DFT results

Q: What does DFT-r2SCAN give for Sr₃Zn₂Al₄ (#12)?
A: The N(EF) is 0.36 per eV per atom.

Task: estimate the DFT-r2SCAN result for VRh₂Pt₆ (#12).
Answer: B0 253 GPa

Q: What does DFT-r2SCAN give for Ni₂PdPtTe₆ (#146)?
A: The nickel 3d density of states at the Fermi energy per eV per nickel atom is 0.47, the palladium 4d density of states at the Fermi energy per eV per palladium atom is 0.31, the platinum 5d density of states at the Fermi energy per eV per platinum atom is 0.23, the tellurium 5s density of states at the Fermi energy per eV per tellurium atom is 0.029 and the tellurium 5p density of states at the Fermi energy per eV per tellurium atom is 0.41.

Task: estimate the DFT-r2SCAN result for CrPdPt₂ (#123).
Answer: density of states at the Fermi level with spin-orbit coupling 0.63 per eV per atom

Task: estimate the r2SCAN shifted to the HSE06 gap result for Tl₂PtTe₃O₁₂ (#166).
Answer: long-wavelength refractive index 2.13, electronic contribution to the dielectric constant 4.53, index of refraction n for 589 nm light 2.21, optical birefringence (λ → ∞) 0.036, Δn(589 nm) 0.053 and Abbe number Vd 18

Q: What does DFT-r2SCAN give for CaLaMg (I4mm)?
A: The L* (CIELAB colour) is 83, the CIELAB a* (+ red, − green) is 3, the CIELAB yellow-blue coordinate b* is 7 and the C* (CIELAB color) is 8.

Task: estimate the DFT-r2SCAN result for MnPd₄Au₇ (#2).
Answer: Mn-site μ_spin magnitude (incl. SOC) 4.31 μ_B

Task: estimate the DFT-r2SCAN result for Ti₂RhAl₃ (#194).
Answer: magnetization M 0.42 μB/atom

Task: estimate the DFT-r2SCAN result for MgPd₉Cu₂ (#123).
Answer: Re(ε) at 633 nm -13 and imaginary part of the dielectric function at 633 nm 18

Task: estimate the r2SCAN shifted to the HSE06 gap result for Li₃AlBi₂ (#72).
Answer: long-wavelength refractive index 3.59, electronic contribution to the dielectric constant 12.9, index of refraction n for 589 nm light 4.36, optical birefringence (λ → ∞) 0.338, Δn(589 nm) 0.711 and absorption threshold for vertical transitions at α = 1 μm⁻¹ 1.26 eV

Task: estimate the DFT-r2SCAN result for MgPtIn₂ (#63).
Answer: B0 88 GPa

Q: What does r2SCAN+rVV10 give for CsRbTiS₃ (#12)?
A: The electron effective mass along the b axis is 1.6 m_0 and the me* (14° from c*) is 41 m_0.